DFT results

- PdGa7 (Fm-3m, cubic): PET-OMAD-S (machine-learned potential) (remark: without LO-TO splitting) top zone-centre optical mode 174 cm-1
- AgAuSn8 (C222, orthorhombic), ε_biax = +2% in the (100) plane, all other strains zero: DFT-PBEsol (remark: without LO-TO splitting) top zone-centre optical mode 134 cm-1
- Al3BN2As2 (P3m1, trigonal): DFT-HSE06 (remark: without LO-TO splitting) top zone-centre optical mode 903 cm-1
- NiSn (P6/mmm, hexagonal): DFT-PBEsol (remark: without LO-TO splitting) top zone-centre optical mode 256 cm-1
- Pt8NiPd (P4/m, tetragonal), biaxially strained by +0.8% in the (001) plane: DFT-r2SCAN (remark: without LO-TO splitting) top zone-centre optical mode 196 cm-1
- CaMgZnAl (F-43m, cubic): DFT-r2SCAN (remark: without LO-TO splitting) top zone-centre optical mode 259 cm-1
- SnPbS2 (Pm, monoclinic): rVV10 (remark: doubtful: the cells may differ in a second way, such as a distortion that only some of them made, so their differences needn't come from the stated change; without LO-TO splitting) top zone-centre optical mode 213 cm-1
- Hf2ScN (P6_3/mmc, hexagonal), -2.4% [11-20] uniaxial strain: DFT-PBEsol (remark: without LO-TO splitting) top zone-centre optical mode 523 cm-1